{"compound": "pristine Cu(111)", "system": "reaction HfCp(NMe2)3 → Hf(C5H5)(NMe2)2* + NMe2* (HfCp(NMe2)3 = (cyclopentadienyl)tris(dimethylamido)hafnium) at a full inhibitor layer of ethanol (bound by EtOH → C2H5O* + ½ H2; 4.7 per nm²), less one molecule per cell,, 1.48 nm² periodic slab model", "method": "r2SCAN+rVV10", "remark": "an unconfirmed saddle; includes a rearrangement of the surface; the inhibitors move aside, over an unknown barrier", "TS bond length of the reacting Hf–N pair [angstrom]": 3.02, "TS bond length of the reacting Hf–Cu pair [angstrom]": 4.71, "TS bond length of the reacting N–Cu pair [angstrom]": 1.99}
{"compound": "pristine W(110)", "system": "reaction Hf(NMe2)4 → Hf(NMe2)3* + NMe2* (Hf(NMe2)4 = tetrakis(dimethylamido)hafnium) at a full inhibitor layer of benzenethiol (bound by PhSH → C6H5* + S* + ½ H2; 2.0 per nm²), 1.48 nm² periodic slab model", "method": "r2SCAN+rVV10", "remark": "the inhibitors move aside, over an unknown barrier", "TS bond length of the reacting Hf–N pair [angstrom]": 2.45, "TS bond length of the reacting N–W pair [angstrom]": 2.64}